compound & space group & method & result \\
\hline
Al$_2$NP & P3m1, no. 156 & PET-OMAD-S (machine-learned potential) & lowest optical phonon frequency at Γ (imaginary shown as negative) 85.53 1/cm \\
Sc$_2$HfZrTi$_4$Sb$_4$ & Amm2, no. 38 & optB88-vdW & E$_f$ -0.59 eV per atom \\